Calculated properties

* ordered Mg0.2Cd0.4Hg0.4Te (No. 8), zinc substituting for mercury (site 1 of 2), 1 in 6: DFT-PBEsol substitution energy -0.48 eV
* CoCuSn4, (11-20) thin film, about 9 Å thick ({110} on the underlying cubic axes), with Al for the outermost Sn: DFT-HSE06 work function 4.28 eV
* Sc5SiTe5 (No. 2), neutral vacant scandium site (site 2 of 3), 33-atom cell: DFT-PBEsol density of states within about 0.4 eV of the Fermi level 0.257 states/eV per atom
* BaTiO3 (C2221), Sc substituting for Ba (site 2 of 2), 1 in 6: DFT-PBEsol substitution energy 0.81 eV
* Sb4O5Cl2 (No. 14), bromine substituting for chlorine, 1 in 8: DFT (LDA) (remark: doubtful: it includes the strain energy of another functional's geometry) substitution energy 0.25 eV
* CaB2S4 (No. 9), neutral boron on the sulfur site (site 2 of 4), 42-atom cell: DFT (LDA) calculated gap between filled and empty levels 0.474 eV
* PtPd3 (11-20) surface (No. 187), 5.5 Å film: HSEsol work function 5.41 eV
* ordered K2.5Rb1.5ThSe4 (No. 1): DFT-r2SCAN (remark: doubtful) hole mass (harmonic mean over directions) 1.525 m_e